Computed values

Within PBEsol, ordered Cs$_{0.5}$Li$_{0.5}$S (#44) is found to have a formation energy of -0.9 eV per atom.

PbSr$_2$ (#225) was studied in PET-OMat-S (machine-learned potential), where its formation energy equals -0.5 eV per atom.